1. Pd<sub>4</sub>AgB [Immm, no. 71]: r2SCAN ε<sub>1</sub> at 633 nm -8.3, dielectric loss factor ε″ at 633 nm wavelength 21
2. Sc6Rh2Ag [Immm]: r2SCAN ε<sub>1</sub> at 633 nm -3.3, dielectric loss factor ε″ at 633 nm wavelength 17
3. RuAl<sub>8</sub> [I4/mmm, no. 139]: r2SCAN ε<sub>1</sub> at 633 nm -16, dielectric loss factor ε″ at 633 nm wavelength 31
4. ScTiTe<sub>4</sub> [P2/m, no. 10]: r2SCAN+rVV10 ε<sub>1</sub> at 633 nm 1.2, dielectric loss factor ε″ at 633 nm wavelength 9.9
5. NbPtGa [P-6m2, no. 187]: r2SCAN ε<sub>1</sub> at 633 nm 7.1, dielectric loss factor ε″ at 633 nm wavelength 22
6. Ca2MgIr4Ga3 [P-4m2]: r2SCAN ε<sub>1</sub> at 633 nm -2.1, dielectric loss factor ε″ at 633 nm wavelength 21
7. Zr<sub>5</sub>C<sub>4</sub>N [Immm, no. 71]: r2SCAN ε<sub>1</sub> at 633 nm 6.9, dielectric loss factor ε″ at 633 nm wavelength 12
8. La<sub>2</sub>Cu<sub>5</sub>Zn [Cmcm, no. 63]: r2SCAN ε<sub>1</sub> at 633 nm -9.8, dielectric loss factor ε″ at 633 nm wavelength 13
9. CuInTiSe<sub>3</sub> [Cmcm, no. 63]: r2SCAN ε<sub>1</sub> at 633 nm 4.2, dielectric loss factor ε″ at 633 nm wavelength 14
10. Ca<sub>3</sub>PtAl<sub>3</sub> [C2/m, no. 12]: r2SCAN ε<sub>1</sub> at 633 nm -8.2, dielectric loss factor ε″ at 633 nm wavelength 13
11. Hf<sub>3</sub>Pd<sub>4</sub>Ge<sub>2</sub>Si<sub>2</sub> [Immm, no. 71]: r2SCAN ε<sub>1</sub> at 633 nm 6.0, dielectric loss factor ε″ at 633 nm wavelength 20
12. TaNb2Ir3 [P4/mmm]: r2SCAN ε<sub>1</sub> at 633 nm 15, dielectric loss factor ε″ at 633 nm wavelength 21
13. ZrAuZnGa [Pmmm]: r2SCAN ε<sub>1</sub> at 633 nm 1.6, dielectric loss factor ε″ at 633 nm wavelength 14
14. V<sub>2</sub>CTe<sub>2</sub> [R-3m, no. 166]: r2SCAN+rVV10 ε<sub>1</sub> at 633 nm 7.6, dielectric loss factor ε″ at 633 nm wavelength 22
15. Ag5Te4 [I4/m]: r2SCAN ε<sub>1</sub> at 633 nm 3.8, dielectric loss factor ε″ at 633 nm wavelength 8.5
16. NbRu6Al5 [Cmmm]: r2SCAN ε<sub>1</sub> at 633 nm 6.8, dielectric loss factor ε″ at 633 nm wavelength 9.0
17. MoNi<sub>2</sub>Pd [Pmmm, no. 47]: r2SCAN ε<sub>1</sub> at 633 nm -0.13, dielectric loss factor ε″ at 633 nm wavelength 37
18. ZrMnSb<sub>2</sub> [P-3m1, no. 164]: r2SCAN ε<sub>1</sub> at 633 nm 5.2, dielectric loss factor ε″ at 633 nm wavelength 16
19. Nb<sub>2</sub>Fe<sub>3</sub>Rh [P6<sub>3</sub>/mmc, no. 194]: r2SCAN ε<sub>1</sub> at 633 nm -3.2, dielectric loss factor ε″ at 633 nm wavelength 28
20. LiZnGe [P-6m2, no. 187]: r2SCAN ε<sub>1</sub> at 633 nm 22, dielectric loss factor ε″ at 633 nm wavelength 26
21. Y<sub>4</sub>Bi<sub>2</sub>SbSe [P2/m, no. 10]: r2SCAN+rVV10 ε<sub>1</sub> at 633 nm 9.6, dielectric loss factor ε″ at 633 nm wavelength 9.8
22. Pd<sub>5</sub>AgBi [P4/mmm, no. 123]: r2SCAN ε<sub>1</sub> at 633 nm -8.4, dielectric loss factor ε″ at 633 nm wavelength 19
23. ScHf<sub>2</sub>Zr<sub>4</sub>Ti [P4/mmm, no. 123]: r2SCAN ε<sub>1</sub> at 633 nm -6.0, dielectric loss factor ε″ at 633 nm wavelength 17
24. Mg<sub>8</sub>NiZn<sub>2</sub> [C2/m, no. 12]: r2SCAN ε<sub>1</sub> at 633 nm -25, dielectric loss factor ε″ at 633 nm wavelength 24